Simulation summary

At the HSE level, hafnium on the indium site near the interface of a-HfO$_2$ on a-In$_2$O$_3$ (3.0 Å into the amorphous In2O3 from interface 1, at a site bonded to 6 O) (remark: one site in one model; the glass itself may hold the carrier; includes a wider rearrangement of the stack; involves a charge at which the stack's own anions bond to each other; not converged with the cell's size) shows a +3/+1 trap level above the valence band edge of amorphous In$_2$O$_3$ of 1.07 eV, an E$_c$ − E(+3/+1), amorphous In$_2$O$_3$ of 0.97 eV, a +3/+1 trap level above the valence band edge of amorphous HfO$_2$ of 1.32 eV and an E$_c$ − E(+3/+1), amorphous HfO$_2$ of 4.24 eV.